DFT results

Formula  Symmetry  Case  Functional  Tensile surface stress averaged over directions [N/m]
NbH  Cccm  (110) surface, ending in half a plane of Nb over NbH2  r2SCAN  1.7
tetragonal LaTe₂  P4/nmm  (100) face, terminated by half a layer of LaTe₂, with LaTe₂ beneath  r2SCAN+rVV10  0.5
L12 Mg₃In  Pm-3m  (111) face, Mg₃In-terminated, with Mg₃In beneath  r2SCAN  1.2
tetragonal YGe  I4₁/amd  (001) face, Y-terminated, with Ge beneath  r2SCAN  1.1
orthorhombic Ca₂Pd₂Ag  Immm  (001) face, Ca-terminated, with Pd₂Ag beneath  r2SCAN  1.4
orthorhombic Cr₂ZrTaO₈  Cmmm  (100) face, terminated by 2 O, with Cr₂ZrTaO₄ beneath  r2SCAN  1.0
monoclinic Mg₂VN₃  C2/c  (111) face, N-terminated, with Mg₂VN₂ beneath  r2SCAN  2.1
hexagonal Y₂PtSi₃  P6/mmm  (20-21) face, PtSi₃-terminated, with 4 Y beneath  r2SCAN  1.1
tetragonal Co₃Ni₄  I4/mmm  (107) face, Co₃Ni₄-terminated, with Co₃Ni₄ beneath  r2SCAN  2.3
cubic CrRh₃  Pm-3m  (110) face, terminated by half a layer of Rh, with CrRh beneath  r2SCAN  1.7
tetragonal SrAgGa₆  P4/mmm  (101) face, terminated by half a layer of Sr, with Ga beneath  r2SCAN  0.6
Mn3Sn2  Pnma  (001) surface, ending in Sn over Mn  r2SCAN  0.4